Simulation summary

HSE06+SOC gives the gallium nitride/Ga0.625Al0.375N heterojunction (substrate: In0.3125Al0.6875N(10−10)) (remark: this method failed a lab check: barrier for holes) a VBM of GaN relative to Ga0.625Al0.375N of 0.215 eV. HSE06+SOC predicts that the Cd0.375Zn0.625Se/aluminum arsenide heterojunction (substrate: Hg0.375Mg0.625S(110)) has a VBM of Cd0.375Zn0.625Se relative to AlAs of -0.454 eV, a theoretical energy gap of Cd0.375Zn0.625Se of 1.849 eV and a theoretical energy gap of AlAs of 1.934 eV. a dielectric-dependent hybrid+SOC predicts that Ba0.5Pb0.5Hf0.75Sn0.25O3/SrHfO3 on BaSnO3(001) has a VBM of Ba0.5Pb0.5Hf0.75Sn0.25O3 relative to SrHfO3 of 0.571 eV, a theoretical energy gap of Ba0.5Pb0.5Hf0.75Sn0.25O3 of 4.511 eV and a theoretical energy gap of SrHfO3 of 6.383 eV. HSE06+SOC predicts that the In0.1875Al0.8125As0.1875P0.8125/MgTe0.125S0.875 heterojunction (substrate: MgS(110)) has a VBM of In0.1875Al0.8125As0.1875P0.8125 relative to MgTe0.125S0.875 of 1.015 eV, a theoretical energy gap of In0.1875Al0.8125As0.1875P0.8125 of 2.104 eV and a theoretical energy gap of MgTe0.125S0.875 of 3.436 eV.